{"formula": "magnesium nickel germanide (MgNi2Ge2)", "sg": "I4/mmm", "xc": "DFT (r2SCAN)", "imaginary dielectric function ε2 (interband only) at 0.5 eV": 55, "imaginary dielectric function ε2 (interband only) at 0.75 eV": 39, "imaginary dielectric function ε2 (interband only) at 1 eV": 35, "imaginary dielectric function ε2 (interband only) at 1.25 eV": 29, "imaginary dielectric function ε2 (interband only) at 1.5 eV": 19, "imaginary dielectric function ε2 (interband only) at 2 eV": 12}
{"formula": "PtCu5Ga2 intermetallic", "sg": "Pbam", "xc": "DFT (r2SCAN)", "imaginary dielectric function ε2 (interband only) at 0.5 eV": 131, "imaginary dielectric function ε2 (interband only) at 0.75 eV": 73, "imaginary dielectric function ε2 (interband only) at 1 eV": 33, "imaginary dielectric function ε2 (interband only) at 1.25 eV": 19, "imaginary dielectric function ε2 (interband only) at 1.5 eV": 12, "imaginary dielectric function ε2 (interband only) at 2 eV": 12}